| crystal | space group | system | measured | functional | result |
|---|---|---|---|---|---|
| WO3 | P4/nmm | - | WO3 (monoclinic): band gap 2.6 eV (approximate value) | DFT-HSE06 | computed electronic band gap 1.74 eV |
| Bi₄Sb₃Te(001) slab | Pm, monoclinic | - | - | r2SCAN+rVV10 | γ_surf 0.36 J/m² |
| Al₄Ba(112) slab | I4/mmm, tetragonal | - | - | DFT-r2SCAN | energy of oxygen adsorption with the regularized-restored SCAN (r²SCAN) functional -2.22 eV |
| IrSiZr(112) slab | Pnma, orthorhombic | - | - | DFT-r2SCAN | E_vac − E_F 4.23 eV |
| Al₁₆As₁₅PS₄₈ | Cm, monoclinic | - | - | optB86b-vdW | net magnetic moment μ 0.00 μB/atom |
| O₄SnTi | Cmmm, orthorhombic | gallium substituting for titanium (GaTi) | - | the study of a defect (r2SCAN, against HSE06's band edges, with one trapped carrier's self-interaction removed) | formation energy of the defect with the Fermi level at mid-gap, under growth conditions that favour it 0.75 eV |
| As₂CrCuS₆ | P3̄1c, trigonal | - | - | r2SCAN+rVV10 | K_0 37 GPa |
| KSe₅SnTl | I4/mcm, tetragonal | - | - | r2SCAN+rVV10 | mean atomic volume 27.5 Å³/atom |
| Au₂Bi₄Sr | P4₂/mnm, tetragonal | - | - | r2SCAN+rVV10 | mass density 10.85 g/cm³; energy relative to the most stable decomposition products 90 meV per atom; cohesive energy 3.10 eV per atom; DOS at the Fermi level 0.50 per eV per atom |
| brookite (O₂Ti) | - | (121)-oriented surface | O2Ti (brookite, Pbca): mean surface energy 1 J/m² (calorimetry) | DFT-r2SCAN | γ_surf 0.98 J/m² |
| AlCuTe₂ | I4̄2d, tetragonal | - | - | an optimally tuned hybrid (PBE-based) | tuned short-range Fock exchange fraction α 25.6 %; Wannier spread Ω of the orbital used for tuning 5.69 Å² |
| Ag₂Al₃Y | P6/mmm, hexagonal | - | - | DFT-r2SCAN | shear modulus 62 GPa; E-modulus 154 GPa |
| alpha-KNO3 | Pnma | - | - | DFT-HSE06 | computed minimum direct band gap 4.96 eV |
| BaCuGa₂ | Cmcm, orthorhombic | - | - | r2SCAN+rVV10 | mean atomic volume 22.4 Å³/atom |
| GaTe₂Tl | I4/mcm, tetragonal | - | - | r2SCANh | ΔE_f -0.49 eV per atom |
| Ca₂CrO₆W | P2₁/c, monoclinic | - | - | r2SCAN+U | net magnetic moment μ 0.00 μB/atom |